First-principles data

cubic Cu in Fm-3m, kink in the close-packed type-B ledge, whose riser is a triangular microfacet, on the (111) surface, modeled as a stepped and kinked (17 19 9) surface, not reconstructed, inter-kink distance = 11.4 Å, terrace width = 7.3 Å / LDA on rescaled PBEsol geometries (remark: the same calculation in r2SCAN+rVV10 missed its lab check; not converged with the slab's thickness or the k-mesh) / estimated mean separation of thermally excited kinks (25 °C, independent-kink approximation) 77 nm / estimated mean separation of thermally excited kinks (200 °C, independent-kink approximation) 7.4 nm